Simulation summary

A Ga atom (bonded to 4 O at 1.80 to 1.88 Å) in a-Ga-Zn-O (cation ratio Ga:Zn = 1:2) (defect-free, melt-quenched sample 2) was studied in HSE06 on r²SCAN geometries (remark: such values missed their lab check; a learned potential made the glass), where its ⁷¹Ga NMR quadrupolar coupling parameter C_Q equals -15.9 MHz.